First-principles data

- amorphous InGaZnO4 (cooled at 270 K/ps), In atom (bonded to 5 O; 2.74 Å from the defect) at an O vacancy (charge +2; the missing O was bonded to 3 In; nearest metals In at 2.3 Å, In at 2.5 Å, In at 2.7 Å, In at 3.2 Å and Ga at 3.5 Å): LAK on r2SCAN geometries (remark: such values missed their lab check, which had only other elements; a learned potential made the glass) quadrupole coupling constant C_Q of ¹¹⁵In -160 MHz
- amorphous indium gallium zinc oxide with an atomic ratio of In:Ga:Zn = 4:1:1, In atom (bonded to 5 O at 2.07 to 2.22 Å), quenched structure 2, no defects: r2SCAN with semicore states (remark: such values missed their lab check, which had only other elements; a learned potential made the glass) quadrupole coupling constant C_Q of ¹¹⁵In 295 MHz
- amorphous indium gallium zinc oxide with an atomic ratio of In:Ga:Zn = 3:2:1, In atom (bonded to 6 O at 2.03 to 2.38 Å), quenched structure 2, no defects: HSE06 on r2SCAN geometries (remark: such values missed their lab check, which had only other elements; a learned potential made the glass; the sign means little, as η is near 1) quadrupole coupling constant C_Q of ¹¹⁵In -295 MHz
- amorphous In-Ga-Zn oxide (In:Ga:Zn = 10:1:1), In atom (bonded to 6 O at 2.09 to 2.37 Å), defect-free, quenched sample 1: r2SCAN meta-GGA (remark: such values missed their lab check, which had only other elements; a learned potential made the glass) quadrupole coupling constant C_Q of ¹¹⁵In -217 MHz, asymmetry parameter η of the electric field gradient tensor 0.85
- amorphous indium gallium zinc oxide with an atomic ratio of In:Ga:Zn = 5:1:6, In atom (bonded to 5 O; 2.12 Å from the defect) at an O vacancy (charge +2; the missing O was bonded to 4 In; nearest metals In at 1.7 Å, In at 2.1 Å, In at 2.3 Å, In at 2.5 Å and Zn at 3.2 Å): LAK on r2SCAN geometries (remark: such values missed their lab check, which had only other elements; a learned potential made the glass; includes a lasting rearrangement of the glass) quadrupole coupling constant C_Q of ¹¹⁵In 188 MHz
- amorphous indium gallium zinc oxide with an atomic ratio of In:Ga:Zn = 2:1:2, In atom (bonded to 6 O at 2.08 to 2.40 Å), quenched structure 2, no defects: HSE06 on r2SCAN geometries (remark: such values missed their lab check, which had only other elements; a learned potential made the glass) quadrupole coupling constant C_Q of ¹¹⁵In 267 MHz
- amorphous oxide of In and Zn in the atomic ratio 2:1, In atom (bonded to 5 O; 3.44 Å from the defect) at interstitial H (charge -1; as H on metal; nearest metals In at 1.8 Å, In at 2.1 Å, In at 2.7 Å, Zn at 3.1 Å and Zn at 3.4 Å): LAK on r2SCAN geometries (remark: such values missed their lab check, which had only other elements; a learned potential made the glass; usually not the lowest form at this charge) quadrupole coupling constant C_Q of ¹¹⁵In 158 MHz
- amorphous indium gallium zinc oxide with an atomic ratio of In:Ga:Zn = 2:1:1, In atom (bonded to 5 O; to 6 O without the defect; 3.98 Å from the defect) at an O vacancy holding two H (charge 0; as two H on metals; the missing O was bonded to 3 In and 1 Zn; nearest metals In at 2.0 Å, In at 2.2 Å, In at 2.3 Å, Zn at 3.1 Å and Ga at 3.6 Å): LAK on r2SCAN geometries (remark: such values missed their lab check, which had only other elements; a learned potential made the glass) quadrupole coupling constant C_Q of ¹¹⁵In 412 MHz
- amorphous indium gallium zinc oxide with an atomic ratio of In:Ga:Zn = 1:1:2, In atom (bonded to 5 O at 2.07 to 2.22 Å), quenched structure 3, no defects: r2SCAN meta-GGA (remark: such values missed their lab check, which had only other elements; a learned potential made the glass) quadrupole coupling constant C_Q of ¹¹⁵In -165 MHz, asymmetry parameter η of the electric field gradient tensor 0.46
- amorphous indium gallium zinc oxide with an atomic ratio of In:Ga:Zn = 5:1:3, In atom (bonded to 6 O at 2.13 to 2.37 Å), quenched structure 1, no defects: r2SCAN meta-GGA (remark: such values missed their lab check, which had only other elements; a learned potential made the glass) quadrupole coupling constant C_Q of ¹¹⁵In 188 MHz, asymmetry parameter η of the electric field gradient tensor 0.85
- amorphous indium gallium zinc oxide with an atomic ratio of In:Ga:Zn = 1:2:1, In atom (neighbours O at 2.04, 2.07, 2.12, 2.15 and 2.18 Å; nearest metal In at 3.14 Å; 2.37 Å from the defect) at an O vacancy (charge +2; the missing O was bonded to 2 In and 1 Ga; nearest metals In at 2.4 Å, Ga at 2.6 Å, Ga at 2.8 Å, In at 3.0 Å and Ga at 3.2 Å): HSE06 on r2SCAN geometries (remark: such values missed their lab check, which had only other elements; a learned potential made the glass) quadrupole coupling constant C_Q of ¹¹⁵In -207 MHz, asymmetry parameter η of the electric field gradient tensor 0.81
- amorphous indium gallium zinc oxide with an atomic ratio of In:Ga:Zn = 3:1:2, In atom (bonded to 6 O; to 5 O without the defect; 1.86 Å from the defect) at an O vacancy (charge +2; the missing O was bonded to 3 In and 1 Zn; nearest metals Zn at 1.9 Å, In at 1.9 Å, In at 2.6 Å, In at 2.9 Å and In at 3.0 Å): LAK on r2SCAN geometries (remark: such values missed their lab check, which had only other elements; a learned potential made the glass) quadrupole coupling constant C_Q of ¹¹⁵In 181 MHz
- amorphous oxide of In and Ga in the atomic ratio 1:1, In atom (bonded to 5 O at 2.01 to 2.44 Å), quenched structure 1, no defects: r2SCAN meta-GGA (remark: such values missed their lab check, which had only other elements; a learned potential made the glass) quadrupole coupling constant C_Q of ¹¹⁵In 178 MHz, asymmetry parameter η of the electric field gradient tensor 0.89
- amorphous In-Ga-Zn oxide (In:Ga:Zn = 1:3:2), In atom (bonded to 5 O; 2.71 Å from the defect) at an O vacancy holding one H (charge +1; as H on metal; the missing O was bonded to 1 In and 2 Ga; nearest metals Ga at 1.9 Å, Ga at 1.9 Å, In at 2.7 Å, Zn at 3.4 Å and In at 3.5 Å): HSE06 on r2SCAN geometries (remark: such values missed their lab check, which had only other elements; a learned potential made the glass) quadrupole coupling constant C_Q of ¹¹⁵In 446 MHz
- amorphous oxide of In and Ga in the atomic ratio 3:1, In atom (bonded to 5 O at 2.13 to 2.24 Å), quenched structure 4, no defects: r2SCAN with semicore states (remark: such values missed their lab check, which had only other elements; a learned potential made the glass) quadrupole coupling constant C_Q of ¹¹⁵In 238 MHz
- amorphous indium gallium zinc oxide with an atomic ratio of In:Ga:Zn = 3:1:1, In atom (bonded to 5 O at 2.05 to 2.19 Å), quenched structure 4, no defects: r2SCAN meta-GGA (remark: such values missed their lab check, which had only other elements; a learned potential made the glass) quadrupole coupling constant C_Q of ¹¹⁵In 328 MHz, asymmetry parameter η of the electric field gradient tensor 0.56
- amorphous In-Ga-Zn oxide (In:Ga:Zn = 2:3:1), In atom (bonded to 6 O; 2.60 Å from the defect) at interstitial H (charge -1; as a hydroxyl; nearest metals Ga at 2.4 Å, In at 2.6 Å, Ga at 2.6 Å, In at 3.0 Å and Zn at 3.1 Å): r2SCAN meta-GGA (remark: such values missed their lab check, which had only other elements; a learned potential made the glass; metals trap two of the electrons, and in HSE06 such forms are almost never as stable as charge +1; the sign means little, as η is near 1) quadrupole coupling constant C_Q of ¹¹⁵In -109 MHz, asymmetry parameter η of the electric field gradient tensor 0.97
- amorphous In2O3, In atom (bonded to 6 O; 3.72 Å from the defect) at an O vacancy (charge 0; the missing O was bonded to 4 In; nearest metals In at 1.8 Å, In at 2.0 Å, In at 2.6 Å, In at 3.0 Å and In at 3.7 Å): r2SCAN meta-GGA (remark: such values missed their lab check, which had only other elements; a learned potential made the glass; it may ionize in a larger cell) quadrupole coupling constant C_Q of ¹¹⁵In 161 MHz, asymmetry parameter η of the electric field gradient tensor 0.42
- amorphous oxide of In and Zn in the atomic ratio 1:1, In atom (bonded to 6 O; 3.68 Å from the defect) at interstitial H (charge -1; as H on metal; nearest metals Zn at 1.7 Å, In at 1.9 Å, Zn at 2.5 Å, Zn at 3.2 Å and In at 3.3 Å): r2SCAN meta-GGA (remark: such values missed their lab check, which had only other elements; a learned potential made the glass; usually not the lowest form at this charge; the sign means little, as η is near 1) quadrupole coupling constant C_Q of ¹¹⁵In -211 MHz, asymmetry parameter η of the electric field gradient tensor 0.93
- amorphous indium gallium zinc oxide with an atomic ratio of In:Ga:Zn = 4:2:3, In atom (bonded to 6 O; 3.81 Å from the defect) at interstitial H (charge -1; as H on metal; nearest metals In at 1.8 Å, In at 2.0 Å, Ga at 2.1 Å, In at 2.6 Å and In at 3.5 Å): r2SCAN meta-GGA (remark: such values missed their lab check, which had only other elements; a learned potential made the glass; usually not the lowest form at this charge) quadrupole coupling constant C_Q of ¹¹⁵In 97 MHz, asymmetry parameter η of the electric field gradient tensor 0.55